Relaxed structures from a DFT study of Pt(CH3C(O)CHC(CH2)O)(acac) adsorbed on Pt(111)

They can include metastable forms and reference structures, such as a clean host or a free molecule. Learned potentials proposed many of the starting structures, and made any amorphous part.

A slab (C10H13O4Pt101), relaxed in rev-vdW-DF2 with the first 50 atoms held:
128
Lattice="13.9799 0 0 -6.99 12.107 0 0 0 25" pbc="T T F"
Pt 0 0 6
Pt 2.796 0 6
Pt 5.592 0 6
Pt 8.388 0 6
Pt 11.184 0 6
Pt -1.398 2.421 6
Pt 1.398 2.421 6
Pt 4.194 2.421 6
Pt 6.99 2.421 6
Pt 9.786 2.421 6
Pt -2.796 4.843 6
Pt 0 4.843 6
Pt 2.796 4.843 6
Pt 5.592 4.843 6
Pt 8.388 4.843 6
Pt -4.194 7.264 6
Pt -1.398 7.264 6
Pt 1.398 7.264 6
Pt 4.194 7.264 6
Pt 6.99 7.264 6
Pt -5.592 9.686 6
Pt -2.796 9.686 6
Pt 0 9.686 6
Pt 2.796 9.686 6
Pt 5.592 9.686 6
Pt 0 1.614 8.283
Pt 2.796 1.614 8.283
Pt 5.592 1.614 8.283
Pt 8.388 1.614 8.283
Pt 11.184 1.614 8.283
Pt -1.398 4.036 8.283
Pt 1.398 4.036 8.283
Pt 4.194 4.036 8.283
Pt 6.99 4.036 8.283
Pt 9.786 4.036 8.283
Pt -2.796 6.457 8.283
Pt 0 6.457 8.283
Pt 2.796 6.457 8.283
Pt 5.592 6.457 8.283
Pt 8.388 6.457 8.283
Pt -4.194 8.878 8.283
Pt -1.398 8.878 8.283
Pt 1.398 8.878 8.283
Pt 4.194 8.878 8.283
Pt 6.99 8.878 8.283
Pt -5.592 11.3 8.283
Pt -2.796 11.3 8.283
Pt 0 11.3 8.283
Pt 2.796 11.3 8.283
Pt 5.592 11.3 8.283
Pt 1.408 0.802 10.537
Pt 6.983 0.797 10.54
Pt 9.791 0.806 10.526
Pt 12.587 0.802 10.533
Pt 0.017 3.218 10.532
Pt 8.392 3.23 10.528
Pt 11.197 3.225 10.534
Pt -1.388 5.635 10.527
Pt 1.406 5.64 10.52
Pt 9.799 5.649 10.536
Pt 4.19 5.664 10.531
Pt 6.998 5.652 10.526
Pt -2.796 8.075 10.529
Pt 0.002 8.072 10.545
Pt 5.595 8.078 10.544
Pt 8.393 8.076 10.537
Pt -4.185 10.502 10.527
Pt 6.985 10.493 10.538
Pt 4.213 0.819 10.609
Pt 2.824 3.213 10.579
Pt 5.574 3.22 10.566
Pt 2.801 8.099 10.578
Pt -1.374 10.491 10.595
Pt 1.388 10.47 10.607
Pt 4.171 10.485 10.577
Pt 0.005 0.001 12.837
Pt 11.212 0.028 12.826
Pt 8.408 0.065 12.789
Pt -1.387 2.424 12.837
Pt 1.392 2.417 12.819
Pt 9.813 2.446 12.831
Pt 7.024 2.455 12.804
Pt 0.008 4.822 12.838
Pt 11.187 4.832 12.836
Pt 2.803 4.852 12.83
Pt 5.612 4.885 12.792
Pt 8.404 4.86 12.826
Pt -1.418 7.208 12.783
Pt 1.423 7.209 12.794
Pt 4.208 7.275 12.844
Pt 6.998 7.282 12.834
Pt 9.779 7.256 12.834
Pt -2.833 9.669 12.82
Pt 5.607 9.697 12.843
Pt 8.385 9.683 12.836
Pt -4.205 12.087 12.833
Pt -1.382 12.088 12.912
Pt 4.218 2.438 13.037
Pt -0.011 9.617 12.97
Pt 2.814 9.727 13.014
H 0.643 8.166 15.117
C 0.167 9.155 15.125
C 2.547 9.941 15.091
C 4.349 2.705 15.248
H 3.848 3.676 15.331
C 1.117 10.241 15.307
H 5.857 4.932 15.417
H 1.67 2.693 15.461
H -1.383 6.992 15.462
H 2.837 8.962 15.498
H 3.191 10.751 15.454
C 5.756 2.783 15.626
C 3.522 1.613 15.722
C -1.162 9.128 15.69
O 0.793 11.436 15.667
H 7.423 4.128 15.784
Pt -1.137 12.007 15.753
H 1.488 0.961 15.912
O 6.512 1.782 15.853
O 3.946 0.445 15.999
C 6.342 4.116 15.974
H -2.87 7.864 15.973
O -1.845 10.161 15.979
C 2.085 1.869 16.061
C -1.778 7.818 16.072
H 2.035 2.151 17.128
H 6.172 4.28 17.054
H -1.529 7.623 17.13

A slab (C10H13O4Pt101), relaxed in rev-vdW-DF2 with the first 50 atoms held:
128
Lattice="13.9799 0 0 -6.99 12.107 0 0 0 25" pbc="T T F"
Pt 0 0 6
Pt 2.796 0 6
Pt 5.592 0 6
Pt 8.388 0 6
Pt 11.184 0 6
Pt -1.398 2.421 6
Pt 1.398 2.421 6
Pt 4.194 2.421 6
Pt 6.99 2.421 6
Pt 9.786 2.421 6
Pt -2.796 4.843 6
Pt 0 4.843 6
Pt 2.796 4.843 6
Pt 5.592 4.843 6
Pt 8.388 4.843 6
Pt -4.194 7.264 6
Pt -1.398 7.264 6
Pt 1.398 7.264 6
Pt 4.194 7.264 6
Pt 6.99 7.264 6
Pt -5.592 9.686 6
Pt -2.796 9.686 6
Pt 0 9.686 6
Pt 2.796 9.686 6
Pt 5.592 9.686 6
Pt 0 1.614 8.283
Pt 2.796 1.614 8.283
Pt 5.592 1.614 8.283
Pt 8.388 1.614 8.283
Pt 11.184 1.614 8.283
Pt -1.398 4.036 8.283
Pt 1.398 4.036 8.283
Pt 4.194 4.036 8.283
Pt 6.99 4.036 8.283
Pt 9.786 4.036 8.283
Pt -2.796 6.457 8.283
Pt 0 6.457 8.283
Pt 2.796 6.457 8.283
Pt 5.592 6.457 8.283
Pt 8.388 6.457 8.283
Pt -4.194 8.878 8.283
Pt -1.398 8.878 8.283
Pt 1.398 8.878 8.283
Pt 4.194 8.878 8.283
Pt 6.99 8.878 8.283
Pt -5.592 11.3 8.283
Pt -2.796 11.3 8.283
Pt 0 11.3 8.283
Pt 2.796 11.3 8.283
Pt 5.592 11.3 8.283
Pt 1.408 0.801 10.539
Pt 9.782 0.806 10.53
Pt 12.581 0.802 10.533
Pt 0.015 3.213 10.531
Pt 11.179 3.22 10.535
Pt -1.393 5.628 10.524
Pt 1.4 5.631 10.515
Pt 9.794 5.643 10.528
Pt 4.184 5.66 10.518
Pt 6.996 5.661 10.517
Pt -2.794 8.076 10.525
Pt -0.004 8.075 10.538
Pt 5.59 8.083 10.538
Pt 8.396 8.08 10.534
Pt -4.183 10.504 10.528
Pt 6.984 10.496 10.536
Pt 4.22 0.817 10.617
Pt 6.983 0.827 10.584
Pt 2.833 3.203 10.581
Pt 5.592 3.221 10.576
Pt 8.36 3.214 10.568
Pt 2.79 8.095 10.562
Pt -1.371 10.504 10.596
Pt 1.382 10.481 10.61
Pt 4.165 10.485 10.577
Pt 0 0.004 12.837
Pt 11.198 0.028 12.828
Pt 8.408 0.067 12.802
Pt -1.397 2.421 12.833
Pt 1.39 2.41 12.826
Pt 9.783 2.447 12.839
Pt -0.002 4.811 12.835
Pt 2.791 4.845 12.825
Pt 11.179 4.825 12.833
Pt 5.592 4.921 12.764
Pt 8.403 4.873 12.803
Pt -1.425 7.198 12.778
Pt 1.411 7.197 12.778
Pt 4.197 7.279 12.827
Pt 6.997 7.296 12.826
Pt 9.779 7.261 12.828
Pt -2.834 9.665 12.818
Pt 5.607 9.704 12.839
Pt 8.384 9.689 12.833
Pt -4.203 12.086 12.838
Pt -1.368 12.071 12.926
Pt 4.205 2.438 13.018
Pt 6.964 2.503 13.033
Pt -0.013 9.598 12.963
Pt 2.819 9.703 12.992
C 4.847 2.823 15.037
H 0.553 8.069 15.096
C 0.148 9.089 15.103
C 2.586 9.734 15.081
C 6.353 2.736 15.17
H 4.506 3.856 15.183
H 6.612 4.904 15.259
C 1.177 10.102 15.294
H -1.547 7.034 15.448
H 2.824 8.716 15.417
H 3.269 10.486 15.494
C 3.934 1.875 15.644
H 2.266 3.252 15.58
H 8.081 3.954 15.646
O 0.928 11.314 15.646
O 6.921 1.663 15.715
C 6.988 3.994 15.748
C -1.181 9.149 15.687
Pt -0.948 12.017 15.688
O 4.212 0.664 15.947
H 1.834 1.544 15.929
H -2.948 7.991 16.045
O -1.801 10.221 15.966
C 2.577 2.335 16.095
C -1.858 7.875 16.086
H 6.737 4.033 16.824
H -1.567 7.647 17.127
H 2.632 2.529 17.18

A slab (C10H13O4Pt101), relaxed in rev-vdW-DF2 with the first 50 atoms held:
128
Lattice="13.9799 0 0 -6.99 12.107 0 0 0 25" pbc="T T F"
Pt 0 0 6
Pt 2.796 0 6
Pt 5.592 0 6
Pt 8.388 0 6
Pt 11.184 0 6
Pt -1.398 2.421 6
Pt 1.398 2.421 6
Pt 4.194 2.421 6
Pt 6.99 2.421 6
Pt 9.786 2.421 6
Pt -2.796 4.843 6
Pt 0 4.843 6
Pt 2.796 4.843 6
Pt 5.592 4.843 6
Pt 8.388 4.843 6
Pt -4.194 7.264 6
Pt -1.398 7.264 6
Pt 1.398 7.264 6
Pt 4.194 7.264 6
Pt 6.99 7.264 6
Pt -5.592 9.686 6
Pt -2.796 9.686 6
Pt 0 9.686 6
Pt 2.796 9.686 6
Pt 5.592 9.686 6
Pt 0 1.614 8.283
Pt 2.796 1.614 8.283
Pt 5.592 1.614 8.283
Pt 8.388 1.614 8.283
Pt 11.184 1.614 8.283
Pt -1.398 4.036 8.283
Pt 1.398 4.036 8.283
Pt 4.194 4.036 8.283
Pt 6.99 4.036 8.283
Pt 9.786 4.036 8.283
Pt -2.796 6.457 8.283
Pt 0 6.457 8.283
Pt 2.796 6.457 8.283
Pt 5.592 6.457 8.283
Pt 8.388 6.457 8.283
Pt -4.194 8.878 8.283
Pt -1.398 8.878 8.283
Pt 1.398 8.878 8.283
Pt 4.194 8.878 8.283
Pt 6.99 8.878 8.283
Pt -5.592 11.3 8.283
Pt -2.796 11.3 8.283
Pt 0 11.3 8.283
Pt 2.796 11.3 8.283
Pt 5.592 11.3 8.283
Pt 1.411 0.794 10.517
Pt 4.194 0.795 10.525
Pt 6.984 0.807 10.523
Pt 9.787 0.82 10.521
Pt 12.6 0.808 10.513
Pt 0.012 3.244 10.548
Pt 2.803 3.244 10.546
Pt 5.59 3.237 10.528
Pt 8.387 3.241 10.535
Pt 11.19 3.24 10.534
Pt 6.984 5.655 10.534
Pt 9.798 5.657 10.534
Pt -2.783 8.062 10.539
Pt 0.018 8.061 10.546
Pt 5.578 8.052 10.548
Pt 8.387 8.064 10.543
Pt -4.191 10.477 10.537
Pt -1.388 10.482 10.532
Pt 6.99 10.476 10.533
Pt -1.361 5.643 10.585
Pt 1.408 5.642 10.637
Pt 4.156 5.654 10.597
Pt 2.8 8.1 10.611
Pt 1.426 10.483 10.582
Pt 4.189 10.482 10.559
Pt 8.368 0.062 12.795
Pt 11.212 0.058 12.773
Pt 1.402 2.351 12.768
Pt 4.218 2.378 12.79
Pt 6.992 2.44 12.825
Pt 12.576 2.407 12.8
Pt 9.783 2.452 12.83
Pt 5.619 4.848 12.822
Pt 8.39 4.86 12.834
Pt 11.162 4.86 12.833
Pt -4.191 7.269 12.841
Pt -1.397 7.282 12.847
Pt 6.99 7.266 12.847
Pt -5.578 9.674 12.839
Pt -2.795 9.682 12.838
Pt -0.012 9.702 12.827
Pt 5.62 9.685 12.822
Pt -6.976 12.087 12.819
Pt -4.181 12.076 12.835
Pt -1.393 12.098 12.83
Pt 1.407 7.32 12.861
Pt 4.195 7.282 12.891
Pt -0.047 4.817 12.993
Pt 2.809 4.801 12.997
Pt 2.824 9.799 13.064
H 2.313 3.251 15.085
C 2.487 4.335 15.11
C -0.04 4.475 15.078
H 3.275 11.503 15.124
H -0.09 3.389 15.226
C 3.158 10.415 15.191
H 4.596 2.7 15.39
C 1.25 5.074 15.395
H 5.622 11.526 15.394
H 0.978 11.989 15.372
H -0.879 5.013 15.53
C 3.769 4.671 15.707
C 4.373 9.787 15.71
C 1.858 10.046 15.728
O 1.226 6.248 15.902
Pt 2.855 7.376 15.924
H -0.173 10.715 15.907
C 4.73 3.574 16.047
H 5.765 3.933 15.983
O 4.126 5.842 16.048
H 6.485 10.061 15.982
C 5.558 10.643 16.044
C 0.845 11.109 16.021
O 4.448 8.574 16.077
O 1.548 8.872 16.097
H 4.528 3.264 17.088
H 5.432 10.985 17.088
H 0.984 11.423 17.071

A slab (C10H13O4Pt101), relaxed in rev-vdW-DF2 with the first 50 atoms held:
128
Lattice="13.9799 0 0 -6.99 12.107 0 0 0 25" pbc="T T F"
Pt 0 0 6
Pt 2.796 0 6
Pt 5.592 0 6
Pt 8.388 0 6
Pt 11.184 0 6
Pt -1.398 2.421 6
Pt 1.398 2.421 6
Pt 4.194 2.421 6
Pt 6.99 2.421 6
Pt 9.786 2.421 6
Pt -2.796 4.843 6
Pt 0 4.843 6
Pt 2.796 4.843 6
Pt 5.592 4.843 6
Pt 8.388 4.843 6
Pt -4.194 7.264 6
Pt -1.398 7.264 6
Pt 1.398 7.264 6
Pt 4.194 7.264 6
Pt 6.99 7.264 6
Pt -5.592 9.686 6
Pt -2.796 9.686 6
Pt 0 9.686 6
Pt 2.796 9.686 6
Pt 5.592 9.686 6
Pt 0 1.614 8.283
Pt 2.796 1.614 8.283
Pt 5.592 1.614 8.283
Pt 8.388 1.614 8.283
Pt 11.184 1.614 8.283
Pt -1.398 4.036 8.283
Pt 1.398 4.036 8.283
Pt 4.194 4.036 8.283
Pt 6.99 4.036 8.283
Pt 9.786 4.036 8.283
Pt -2.796 6.457 8.283
Pt 0 6.457 8.283
Pt 2.796 6.457 8.283
Pt 5.592 6.457 8.283
Pt 8.388 6.457 8.283
Pt -4.194 8.878 8.283
Pt -1.398 8.878 8.283
Pt 1.398 8.878 8.283
Pt 4.194 8.878 8.283
Pt 6.99 8.878 8.283
Pt -5.592 11.3 8.283
Pt -2.796 11.3 8.283
Pt 0 11.3 8.283
Pt 2.796 11.3 8.283
Pt 5.592 11.3 8.283
Pt 1.401 0.811 10.533
Pt 4.199 0.808 10.52
Pt 6.998 0.801 10.527
Pt 9.798 0.804 10.539
Pt 12.589 0.807 10.542
Pt 0.006 3.233 10.541
Pt 8.399 3.225 10.537
Pt 11.192 3.233 10.54
Pt -1.387 5.652 10.536
Pt 9.786 5.653 10.532
Pt -2.792 8.065 10.543
Pt 0.005 8.061 10.535
Pt 2.8 8.064 10.536
Pt 5.594 8.067 10.536
Pt 8.39 8.061 10.537
Pt -4.188 10.485 10.538
Pt -1.398 10.486 10.536
Pt 1.401 10.485 10.537
Pt 4.201 10.491 10.542
Pt 6.998 10.488 10.541
Pt 2.809 3.242 10.587
Pt 5.601 3.238 10.575
Pt 1.427 5.638 10.575
Pt 4.201 5.629 10.608
Pt 6.966 5.636 10.578
Pt 11.198 -0.001 12.841
Pt -1.393 2.419 12.837
Pt 1.389 2.404 12.826
Pt 4.212 2.358 12.82
Pt 7.03 2.389 12.815
Pt 9.808 2.415 12.837
Pt -2.788 4.845 12.832
Pt -0.022 4.848 12.834
Pt 8.422 4.841 12.812
Pt -4.187 7.267 12.842
Pt -1.399 7.267 12.846
Pt 1.382 7.295 12.834
Pt 4.198 7.309 12.817
Pt 7.008 7.284 12.831
Pt -5.584 9.684 12.836
Pt -2.787 9.678 12.84
Pt 0 9.685 12.83
Pt 2.803 9.696 12.836
Pt 5.604 9.694 12.84
Pt -6.988 12.101 12.837
Pt -4.201 12.092 12.815
Pt -1.381 12.085 12.822
Pt 1.424 12.095 12.826
Pt 5.607 4.846 12.995
Pt 2.749 4.873 12.993
C 5.288 4.853 15.148
C 2.772 4.993 15.099
C 3.976 4.205 15.339
H 5.229 5.936 15.316
H 2.86 6.057 15.351
H 1.866 4.524 15.498
H 7.587 6.153 15.567
H -4.939 10.622 15.563
H 1.626 10.722 15.63
Pt 5.29 1.626 15.725
O 3.81 2.987 15.698
C 6.517 4.278 15.673
O 3.836 0.28 15.874
O 6.717 3.04 15.872
H 8.601 4.713 15.942
O 6.778 0.332 15.968
C 7.625 5.193 16.098
C -1.655 10.527 16.138
C -2.92 11.13 16.068
C -0.408 11.172 16.12
H -3.961 9.239 16.154
H 0.688 9.311 16.219
H -1.641 9.446 16.272
C -4.16 10.311 16.276
C 0.853 10.389 16.34
H 7.505 5.381 17.18
H -4.545 10.496 17.293
H 1.229 10.587 17.357
